* free-standing rock-salt (Fm-3m) GaN(100) slab with 8 cation layers, 3 adsorbed H₂O per face in a 2×2 cell (36 Å²): r2SCAN+rVV10 (remark: not checked against measurements; it may have no barrier to the lower form; sensitive to the arrangement of H; only metastable; the k-mesh can miss a band edge) bulk-referenced electron affinity (average of the two surfaces) 3.70 eV
* Cl on N's site beside Cl on N's site in free-standing monolayer h-BN: dielectric-dependent range-separated hybrid r2SCAN (remark: the conduction band edge is a weakly bound state; such values missed their lab check) (+/0) charge transition level below the CBM 6.54 eV
* α-quartz SiO2 (P3221), Ge on Si's site next to S on O's site, charge +1, spin 1/2, about C1 symmetry, nucleus: O with 2 Si at 1.62 Å, 2.88 Å from the atom with the most spin: r2SCAN on HSE06 geometries ¹⁷O NQCC -4.92 MHz, local spin population from Voronoi analysis 0.036 electrons
* amorphous InGaZnO4 with 6.9 OH per nm², reaction O-H* + O-WCl4* → (O)2WCl3* + HCl (later ligand exchange; following O-H* + WCl5 → O-WCl4* + HCl; the grafted W is bonded to one O and one OH of the surface), 1.16 nm² cell: RPBE//r2SCAN+rVV10 (remark: r2SCAN+rVV10 missed its lab check on barriers; may be largely strain; one patch of a glass that a learned potential made; other bonds change too; the initial surface has a lower form; the reference surface relaxed to a lower form; the saddle covers only part of the step; the starting fragment isn't quite the equation's) Ea 0.28 eV